| crystal | case | functional | remark | result |
|---|---|---|---|---|
| (101) face of α-cristobalite SiO2 carrying 2.4 OTMS and 2.4 OH per nm² | recoil ejection of Si(CH3)3 from the surface, Si(CH3)3 with 1 Si-O bond to the surface given a translational kick straight out along the normal, its Si starting 2.25 Å under the highest atom, in a 1.63 nm² cell at 0 K | RPBE on r²SCAN geometries | not checked against measurements | energy to remove a neutral Si(CH3)3 fragment to infinity without any relaxation 4.99 eV |
| SiMe3(NMe2) adsorbed on bare amorphous HfO2 | molecular adsorbate, areal density 0.84 nm⁻² | r²SCAN+rVV10 | one small patch, and a learned potential made the glass | shortest bond from adsorbate N to surface Hf 2.37 Å; largest Si-N bond length change upon adsorption 0.108 Å; largest C-N bond length change upon adsorption 0.044 Å; largest Si-C bond length change upon adsorption -0.016 Å |